| compound | case | theory | remark | binding energy Eb of the cobalt 2p3/2 level with respect to the Fermi energy after calibration to one experimental line [eV] |
|---|---|---|---|---|
| pristine cobalt (0001) substrate | surface Co atom (bonded to 9 Co, and to Cl and Hf of the adsorbate; 0.1 Å above the adsorbate-free surface's top heavy atom; one of 2 alike) beside intact adsorbed HfCl4, at a coverage of 1.19/nm² | RPBE ΔSCF on r²SCAN+rVV10 geometries | its lab check passed, but had no case like this; its calibration, in a metal, may not carry over; about the mean of a spin-split line | 778.12 |